DFT results

When gas-phase SiH2⁺ production via e⁻ + SiH2(AsH3) → SiH2⁺ + AsH3 + 2e⁻ is calculated with ωB97M-V//ωB97X-D3(BJ) (remark: not checked against measurements), the thermochemical threshold at 0 K is 9.76 eV.

When a surface Cu atom (bonded to 9 Cu, and to Si of the adsorbate; level with the adsorbate-free surface's top heavy atom; Cu-Cu 2.48 to 2.55 Å, Cu-adsorbate Si 2.26 Å) beside reacted Si(nPr)Cl3 (split into C3H7Cl2Si (on Cu) and Cl (on Cu)) on bare Cu(111) (coverage 1.14 per nm²) is calculated with r²SCAN ΔSCF on r²SCAN+rVV10 geometries (remark: its lab check passed, but had no case like this; other products may be lower), the Cu 2p3/2 BE (vs. E_F, one-point calibration to experiment) is 933.23 eV, the binding energy offset of the copper 2p3/2 photoemission peak from the substrate's own peak is 0.42 eV, the initial-state contribution to the Cu 2p3/2 core-level shift relative to the substrate peak is 0.61 eV and the Cu 2p3/2 core-level shift from the substrate line (final-state part only) is -0.19 eV.

We ran ωB97X-D3(BJ) on the reactant complex of the gas-phase reaction Al(CH3CH(CH3)O)(CH3)2 + Si(OH)(OSiH3)3 → Al(OSi(OSiH3)3)(CH3CH(CH3)O)(CH3) + CH4 (singlet; second reactant: a molecular model of a lone silanol; surface modeled: silica) and found that its entropy change from the isolated reactants at 298 K and 1 bar is -247.5 J/(mol K) and its Σq_Hirshfeld (atoms of reactant 1) is -0.17 e.

We ran HSE06 hybrid DFT on an interstitial hydrogen atom (H_i) in hafnon (hafnium(IV) silicate) (lowest-energy configuration for each charge state) (remark: not checked against measurements) and found that its V_rel (q = -1, E_F = VBM) is 2.8 Å^3, its V_rel (q = -1, E_F = CBM) is -1.1 Å^3, its gradient of formation energy against tensile biaxial strain, (001) plane, charge -1, p-type limit (E_F at VBM) is 20 meV/%, its dE_f/dε for uniaxial stress ∥ [100] (ε > 0 in tension, q = -1, E_F = E_VBM, min. over orientations) is -13 meV/% and its formation energy change per unit tensile strain under [100] uniaxial stress, highest value over orientations, q = -1, E_F at the valence band maximum is 33 meV/%.

When the oxygen-transfer redox reaction RhCl(CO)2(g) + N2O(g) → RhOCl(CO)2(g) + N2(g) is calculated with transition-state theory with Eckart tunneling on PBE0-D3(BJ)//ωB97X-D3(BJ) (remark: the same calculation in ωB97M-V missed its lab check on rates; needs a change of spin, so may be far slower), the log10 of the HPL rate coefficient (cm³ molecule⁻¹ s⁻¹) on the singlet PES at 100 °C is -31.5, the log10 of the HPL rate coefficient (cm³ molecule⁻¹ s⁻¹) on the singlet PES at 200 °C is -27.6, the log10 of the HPL rate coefficient (cm³ molecule⁻¹ s⁻¹) on the singlet PES at 300 °C is -25.0 and the log10 of the HPL rate coefficient (cm³ molecule⁻¹ s⁻¹) on the singlet PES at 400 °C is -23.2.

When H2O adsorbed on a full inhibitor layer of acetylacetone (enol) (bound by Hacac + OH* → C5H7O2* + H2O; 3.3 per nm²) on amorphous HfO2 surface bearing 6.7 OH groups per nm² (A = 1.19 nm² per cell) is calculated with transition-state theory on r²SCAN+rVV10 (remark: this method missed its lab check on layers' densities and losses; one patch of a glass that a learned potential made), the Arrhenius parameter E_a of molecular desorption at 250 °C is 0.81 eV, the log10 of the desorption prefactor of the molecularly adsorbed species in s⁻¹ at 250 °C is 16.1, the common logarithm of k_des in s⁻¹ for the molecularly adsorbed species leaving intact at 150 °C is 6.4, the common logarithm of k_des in s⁻¹ for the molecularly adsorbed species leaving intact at 250 °C is 8.3, the common logarithm of k_des in s⁻¹ for the molecularly adsorbed species leaving intact at 350 °C is 9.5 and the common logarithm of k_des in s⁻¹ for the molecularly adsorbed species leaving intact at 450 °C is 10.4.

We ran rev-vdW-DF2 on AlH(CH3)2Cl(ads) → AlH(CH3)Cl(ads) + CH3(ads) on Al3Ta(110) with Al termination (remark: this method missed its lab check) and found that its transition-state energy relative to the adsorbed reactant is 0.57 eV.

When gaseous BCl(NH2)2⁺ (doublet, cation of: diaminochloroborane) is calculated with ωB97X-D3(BJ), the boron–chlorine distance is 1.724 Å, the centre-to-ligand B–N distance is 1.432 Å, the angle subtended at B by Cl and N is 123 ° and the θ_N-B-N is 114 °.